Computed values

gaseous Hf(NMe2)3(O2CH)⁺ (doublet, cation of: tris(dimethylamido)(formato)hafnium) was studied in ωB97X-D3(BJ), where its shortest central atom–ligand distance d(Hf–N) equals 1.986 Å, its max. central atom-ligand distance d(Hf-N) equals 2.256 Å, its shortest central atom–ligand distance d(Hf–O) equals 2.206 Å, its max. central atom-ligand distance d(Hf-O) equals 2.211 Å, its min ∠N-Hf-N equals 95 deg and its largest ∠N–Hf–N equals 116 deg.